Simulation summary

Q: What does optB88-vdW on rev-vdW-DF2 geometries give for an ordered monolayer of the amine C18H39N (R-NH2 → RNH2*, R = octadecyl) on clean Ni(111) single-crystal surface (Γ = 5.5 molecules nm⁻², 2/cell) (remark: not checked against measurements; noisy by about 0.05 eV)?
A: The work function of the uncoated surface is 5.39 eV.

Task: estimate the ωB97M-V/SMD//B3LYP-D4 result for the aqueous cleavage of the Si-H bond of SiH-H on an edge of a ten-atom cage cut from silicon and capped with H, as on a (100) face (a cluster model of silicon) by HF with H3O⁺ (3 further explicit waters, etchant at 1 mol/L, its parts already together, direct path with no adduct) (remark: this method missed its lab check).
Answer: Gibbs energy barrier at 25 °C (largest rise from the reactants or any minimum reached first) 98.7 kJ/mol and log10 of the Eyring rate per bond in s⁻¹ (25 °C, 1 mol/L of preassociated etchant) -4.5

Task: estimate the PBEsol result for randomly distributed W_Al substitutional defects in Al3Sc (#221) (Al-site fraction 4%, overall site fraction 2.9/100).
Answer: density 3.53 g/cm³ and volume change from the perfect crystal with as many sites (uncertain by 0.5 points or more) -0.1 %

Task: estimate the PW6B95-D3(BJ)//ωB97X-D3(BJ) result for the gas-phase silylation SiH2I2 + SiHCl3 → SiHI2SiCl3 + H2 (remark: not checked against measurements).
Answer: activation enthalpy at 298 K (from separated reactants, singlet path) 256.3 kJ/mol